crystal; symmetry; system; functional; remark; result
CuAu-ordered AgInSe2; P-4m2; neutral F interstitial, 32-atom cell, from the pure elements; PBE+D3(BJ); doubtful: it includes the strain energy of another functional's geometry; formation energy -1.26 eV
SnHfO4; Cmmm; Sb_Hf, 1-in-4 replacement; DFT (r2SCAN); -; "lattice constant a 6.784 Å; lattice constant b 6.820 Å; lattice constant c 3.220 Å; mean distance from the doped site to its 6 nearest neighbours 2.101 Å; change in volume per atom 0.945 %"
gamma-SnF2; P41212; (001) surface, 8.2 Å film; DFT-PBEsol; -; electron affinity 2.17 eV
VGaSb; P3_112; -; DFT-PBEsol; -; "lattice constant a 4.989 Å; lattice constant c 6.941 Å; density 8.070 g/cm³; mean distance to the nearest neighbour 2.715 Å; shortest distance between two atoms 2.705 Å"
PbSnSeTe; R3m; (11-20) surface, 6.6 Å film; HSE06@PBE; -; ionization energy 4.60 eV
SnPbSi6; R3m; (11-20) surface, 8.2 Å film; DFT-PBE; -; "mean distance to the nearest neighbour 2.455 Å; distance between the film's outermost nuclei 7.501 Å; shortest distance between two atoms 2.310 Å"
(10-10)-oriented HfTiC2 surface; R-3m; slab thickness = 4.6 Å; DFT-PBEsol; -; work function 3.75 eV
Mg3ZnO4; Pm-3m; Al_Zn, 1-in-4 replacement; DFT-PBEsol; -; substitution energy -1.61 eV